Q: What does r²SCAN+rVV10 give for monoclinic C₁₄H₁₀CdN₂O₅ in P2/c?
A: The number of electrons in occupied 2p states per N atom is 3.2, the DOS-weighted average of E − E_VBM over occupied N 2p states is -4.19 eV, the number of electrons in occupied 1s states per H atom is 0.6, the DOS-weighted average of E − E_VBM over occupied H 1s states is -6.04 eV, the number of electrons in occupied 4d states per Cd atom is 10 and the DOS-weighted average of E − E_VBM over occupied Cd 4d states is -6.95 eV.

Task: estimate the r²SCAN+U result for monoclinic Pu₃ScBa₄O₁₂ in C2/m.
Answer: E above hull 31 meV atom⁻¹ and ρ_calc 7.80 g/cc

Task: estimate the r²SCAN result for Co2RhSi2 in P4/mbm.
Answer: average Bader charge of Co -0.36 e, average Bader charge of Rh -0.38 e and average Bader charge of Si 0.55 e

Q: What does r²SCAN give for orthorhombic In₂Mg in Immm?
A: The elastic stiffness constant C44 is 10.3 GPa, the elastic stiffness constant C55 is 8.2 GPa and the elastic stiffness constant C66 is 14.1 GPa.

Q: What does r²SCAN give for tetragonal Pd₂SrGe₂ in P4/nmm?
A: The R(450 nm) is 49 %, the R(550 nm) is 67 %, the R(633 nm) is 71 % and the R(650 nm) is 72 %.

Task: estimate the r²SCAN+rVV10 result for GePH in Cmc21.
Answer: ΔE_f 0.1 eV atom⁻¹

Q: What does r²SCAN+rVV10 give for monoclinic La₆SiSb₂S₃ in C2/m?
A: The ρλ product along the least favorable axis is 30.1 ×10⁻¹⁶ Ω m².

Q: What does r²SCAN shifted to the HSE06 gap give for tetragonal RhCa₂H₅ in I4mm?
A: The zero-frequency electronic refractive index is 2.49, the clamped-ion dielectric permittivity ε(∞) is 6.19, the n(589 nm) is 2.75, the static electronic birefringence is 0.390, the optical anisotropy Δn (589 nm) is 0.107 and the direct absorption onset at α = 1 μm⁻¹ is 1.45 eV.

Task: estimate the r²SCAN result for HfPtIn in P-62c.
Answer: Hf 5d projected DOS at the Fermi level (states/eV per Hf atom) 0.55, Pt 5d projected DOS at the Fermi level (states/eV per Pt atom) 0.15, In 5s projected DOS at the Fermi level (states/eV per In atom) 0.013 and In 5p projected DOS at the Fermi level (states/eV per In atom) 0.16

Task: estimate the r²SCAN+rVV10 result for triclinic C₁₆H₁₅ClN₂O in P1̄.
Answer: conduction-band density-of-states effective mass 6.3 mₑ, 300 K effective density of conduction-band states N_C 3.9e+20 per cm³, spacing of the two lowest CBs 0.30 eV, hole effective mass m_h* 3.3 mₑ, m*_DOS,h 7.2 mₑ and effective valence band density of states (300 K) 4.8e+20 per cm³

Q: What does r²SCAN shifted to the HSE06 gap give for ZrTe3O8 in Ia-3?
A: The zero-frequency electronic refractive index is 2.07, the clamped-ion dielectric permittivity ε(∞) is 4.27, the n(589 nm) is 2.12, the ν_d is 27, the direct absorption onset at α = 1 μm⁻¹ is 5.11 eV and the computed E_onset − E_g is 0.02 eV.

Measurements on SnAg2Te3 (phase not stated) find a band gap of 0.08 eV (thermal gap, transport).
Q: What does r²SCAN give for monoclinic SnAg₂Te₃ in Cc?
A: The r2SCAN band gap without spin-orbit coupling is 0.10 eV.

Q: What does r²SCAN give for tetragonal Pt₃IrSc₂Ge₄ in P4̄m2?
A: The imaginary dielectric function ε_2 (interband only) at 0.5 eV is 32, the imaginary dielectric function ε_2 (interband only) at 0.75 eV is 26, the imaginary dielectric function ε_2 (interband only) at 1 eV is 19, the imaginary dielectric function ε_2 (interband only) at 1.25 eV is 23, the imaginary dielectric function ε_2 (interband only) at 1.5 eV is 26 and the imaginary dielectric function ε_2 (interband only) at 2 eV is 20.

Q: What does r²SCAN give for Rh3CuB2 in Ibam?
A: The number of electrons in occupied 4d states per Rh atom is 8.2, the occupied Rh 4d band centre relative to E_F is -3.08 eV, the number of electrons in occupied 3d states per Cu atom is 9.7, the occupied Cu 3d band centre relative to E_F is -2.93 eV, the number of electrons in occupied 2p states per B atom is 2.4 and the occupied B 2p band centre relative to E_F is -4.56 eV.

Task: estimate the r²SCAN result for Ni2ZnSi in P4/mmm.
Answer: real part of the dielectric constant at a wavelength of 633 nm -3.2 and imaginary part of the dielectric function at 633 nm 8.9

Q: What does r²SCAN give for tetragonal GaMoNb₁₄ in P4/mmm?
A: The plasma frequency is 5.18 eV, the rms band velocity at the Fermi level is 3.95 ×10⁵ m/s, the ρ·λ is 7.70 ×10⁻¹⁶ Ω m², the minimum unscreened plasma frequency is 5.15 eV, the highest plasma frequency ω_p in any direction is 5.24 eV and the ρλ product along the best axis is 7.35 ×10⁻¹⁶ Ω m².

Task: estimate the r²SCAN result for HfV4Mo in F-43m.
Answer: plasma frequency 2.93 eV, rms band velocity at the Fermi level 1.66 ×10⁵ m/s, ρ·λ 11.2 ×10⁻¹⁶ Ω m² and spin polarisation of the current 2 %

Q: What does r²SCAN give for YPd3Zn9 in C2/m?
A: The hyperbolic bandwidth is 0.00 eV and the mean imaginary dielectric constant ε₂ due to interband transitions at wavelengths of 800 to 2500 nm is 65.

Task: estimate the r²SCAN+rVV10 shifted to the HSE06 gap result for hexagonal aluminum monosulfide in P6₃/mmc.
Answer: index of refraction at 589 nm for light polarized perpendicular to the c-axis 2.57 and refractive index n_c at 589 nm 2.37

Q: What does r²SCAN+rVV10 give for monoclinic RhS₄ in P2₁/c?
A: The elastic stiffness constant C46 is 0.3 GPa.

Task: estimate the r²SCAN+rVV10 result for Rb2Ag2PuSe4 in C2/m.
Answer: conduction-band density-of-states effective mass 8.5 mₑ, 300 K effective density of conduction-band states N_C 6.2e+20 per cm³, energy distance to the next-lowest conduction band with the same spin orientation 0.08 eV, hole effective mass m_h* 1.2 mₑ, m*_DOS,h 2.4 mₑ and effective valence band density of states (300 K) 9.6e+19 per cm³

Task: estimate the r²SCAN result for orthorhombic In₃Au₂Ca in Pmc2₁.
Answer: Fermi-level density of states 0.31 per eV per atom

Task: estimate the r²SCAN result for monoclinic Pt₂IrBa₈ in C2/m.
Answer: plasma frequency 2.25 eV, rms band velocity at the Fermi level 3.76 ×10⁵ m/s, ρ·λ 37.9 ×10⁻¹⁶ Ω m², minimum unscreened plasma frequency 2.04 eV, highest plasma frequency ω_p in any direction 2.57 eV and ρλ product along the best axis 28.0 ×10⁻¹⁶ Ω m²

Task: estimate the r²SCAN result for tetragonal Sn₂MgCaBa in I4̄m2.
Answer: absorptance averaged over the solar spectrum in the opaque limit 54 %, T_vis of a 10 nm film 27 %, hyperbolic bandwidth 0.00 eV and mean imaginary dielectric constant ε₂ due to interband transitions at wavelengths of 800 to 2500 nm 15